polar orthorhombic ZrO2 with Te substituting for 12.5% of the cations, no applied stress, Zr28Te4O64 quasirandom supercell (one configuration), homogeneous reversal via polar-spacer layer interchange; r2SCAN+rVV10 (remark: not checked against measurements); activation barrier for ferroelectric switching: 82.5 meV per formula unit; energy difference between the reversed and initial states at fixed dopant positions: 8.0 meV per formula unit; switched charge density along c divided by two (P_s): 44.0 μC/cm²